At the HSE06 with spin-orbit coupling level, ordered CsSnI0.5Cl2.5 in Amm2, no. 38 shows a spin splitting at the bottom of the conduction band with the HSE06 hybrid functional of 78 meV, a CBM k-linear spin-splitting strength (HSE06+SOC) of 1.58 eV Å, a Rashba-like share of the spin pattern at the bottom of the conduction band (HSE06 hybrid functional) of 13 %, a fraction of the CBM spin texture along a single axis (HSE06) of 84 %, an overall single-axis fraction of the CBM spin texture (HSE06) of 71 % and a valley splitting at the valence band maximum (HSE06) of 0.000 meV.